* CSi3 (space group P-6m2), +2.25% biaxial strain in the (0001) plane: SCAN+rVV10 density of electronic states g(E) within roughly 0.2 eV on either side of the Fermi level 0.110 states/eV per atom, E_strain 12.42 meV/atom, direction-averaged in-plane stress σ_ip (positive for tension) 5.961 GPa